Fe₅GaAl₄ (001) [P4/mmm]; DFT (r2SCAN); WF: 4.43 eV